Calculated properties

formula & space group & system & theory & remark & result \\
\hline
Sn$_{3}$Si$_{4}$C$_{5}$Ge$_{2}$ & Cm, #8 & biaxial ε$_{∥}$ = -0.8%, (001) plane & GGA-PBEsol & - & maximum first-shell bond length around carbon 2.400 Å; relative change in the (001) interplanar spacing 0.482 % \\
Ge$_{2}$SbInTe$_{5}$ & P3m1, #156 & P3m1-ordered, unlike-pair fraction 10% & r2SCAN+rVV10 & - & mean atomic volume 29 Å3/atom \\
SnCd$_{3}$Zn$_{4}$O$_{8}$ (tin cadmium zinc oxide) & Cm, #8 & - & r²SCAN & doubtful: it includes the strain energy of another functional's geometry & E$_{f}$ -1.4 eV/atom \\
MnPtGa & P63/mmc & -1.6% biaxial strain in the (0001) plane & TPSS & - & electronic DOS in a window of about ±0.2 eV centered on the Fermi energy 0.546 states/eV per atom; spin polarization around the Fermi energy -33.92 %; max. atomic spin moment m$_{s}$ 3.240 μB \\
ordered In$_{0.25}$Ga$_{0.25}$Al$_{0.5}$P & P$\bar{4}$m2 & - & LDA & - & mean atomic volume 21 Å3/atom \\
Cs$_{2}$TeCl$_{3}$I$_{3}$ & R3m, #160 & - & LDA & doubtful: it includes the strain energy of another functional's geometry & E$_{f}$ -1.5 eV/atom \\
HfSSe & P3m1 & +1.5% biaxial strain in the (0001) plane & PBE0 & - & computed electronic band gap 2.1 eV \\
Pt$_{4}$Zn$_{3}$Ge$_{3}$ (platinum zinc germanide) & P2/m, #10 & - & SCAN & - & computed electronic band gap 0.0 eV \\